Computed values

crystal & system & functional & remark & ΔE_B(Ga 2p) with respect to the pristine-film Ga average [eV] \\
\hline
amorphous In-Ga-O with In:Ga = 1:2 & Ga atom (neighbours O at 1.75, 1.79 and 1.82 Å; nearest metal Ga at 2.84 Å; 2.15 Å from the defect) at an O vacancy (charge +2; the missing O was bonded to 2 Ga; nearest metals Ga at 2.2 Å, Ga at 2.7 Å, Ga at 2.9 Å, In at 3.4 Å and In at 3.5 Å) & r²SCAN ΔSCF & not checked against measurements; a learned potential made the glass; without the cell's charged background, about 0.2 eV higher per unit of positive charge & 1.04 \\